Calculated properties

crystal  symmetry  case  theory  result
ZnBe2Te3  Cc  -  DFT (r2SCAN)  density 5.27 g/cm³; energy above competing phases 10 meV/atom; cohesive energy 3.14 eV/atom
La3CoSi2  Pnma, #62  (100) surface  DFT (r2SCAN)  work function 2.8 eV
ScFeGe  P-62m  -  DFT (r2SCAN)  volume 16 Å³ per atom
Sr3(BO3)P  P63/mmc, #194  -  diffusion Monte Carlo on cohesion (with LDA's fixed nodes)  cohesive energy by diffusion Monte Carlo 5.39 eV per atom
ilmenite-type NiMnO3  -  transition: Curie  HSE06 fit to orders  mean-field Curie temperature by the fit to orders in HSE06 296 K; Curie-Weiss temperature by the fit to orders in HSE06 -225 K; magnon bandwidth by the fit to orders in HSE06 78 meV; spin-wave stiffness by the fit to orders in HSE06 554 meV Å²
BaSrSiSe4  P21/m  -  r²SCAN+rVV10  formation energy -1.6 eV per atom
Sc3SiN2  P63/mmc, #194  -  DFT (r2SCAN)  volume 14 Å³ per atom
Ag2ZrTeO6  R-3, #148  -  hybrid DFT (HSE06)  calculated band gap 3.5 eV
fluorite-type PtIn2  -  -  DFT (r2SCAN)  shear modulus 32 GPa; Young's modulus 88 GPa
usovite (Ba2CaMgAl2F14)  -  -  a fit to the RPA's screening (on r²SCAN's bands)  inverse range of the screening 1.45 Å⁻¹
Ni5O4(AsO4)2  P-1, #2  double counting: following, kelvin: 600  r²SCAN+DMFT at 600 K with no U on the anions  magnetic ions' share of the states at the poorer edge of the gap by DMFT, taken as 0 if there is no gap or a wide band sets it 0.00 %
Fe4Ti2O9  Cc, #9  -  DFT (r2SCAN)  shear modulus 70 GPa; Young's modulus 187 GPa
YMnSn2  Pbam  -  DFT (r2SCAN)  density 6.83 g/cm³; energy above competing phases -17 meV/atom; cohesive energy 3.97 eV/atom; states at Fermi level 0.47 per eV per atom
Ca4AsBr5  Cmmm, #65  -  DFT (r2SCAN)  density 3.41 g/cm³; energy above competing phases 20 meV/atom; cohesive energy 3.90 eV/atom
CaNiGe3  I4mm, #107  temperature: 1600, phases: melt  DFT (r2SCAN)  density of the melt at 1600 K, by ab initio dynamics 4.72 g/cm³; mean diffusion coefficient of the melt's atoms at 1600 K, by ab initio dynamics 3.9 10⁻⁵ cm²/s; density of states at the Fermi level of the melt at 1600 K, by ab initio dynamics 0.49 per eV and atom
Magnéli phase V7O13  -  -  r²SCAN+U  density 4.66 g/cm³; energy above competing phases 1 meV/atom; states at Fermi level 0.08 per eV per atom